Simulation summary

orthorhombic Bi$_{4}$Zr$_{3}$Hf in No. 59, Mg incorporated on the Bi sublattice (site 1 of 3), substituted fraction x = 1/16 | PBEsol | substitution energy 1.00 eV
HgZn3S4 in P-43m, Ag substituting for Hg, 1 in 4 | HSE06 | substitution energy 1.50 eV
monoclinic Cu$_{2}$SiS$_{3}$, Sn incorporated on the Si sublattice, substituted fraction x = 1/6 | PBEsol+D3 (remark: doubtful: it includes the strain energy of another functional's geometry) | substitution energy 1.03 eV
trigonal Zn$_{5}$HgS$_{6}$ in No. 156, Cl incorporated on the S sublattice (site 5 of 6), substituted fraction x = 1/24 | r2SCAN+D3(BJ)-ATM | substitution energy 1.30 eV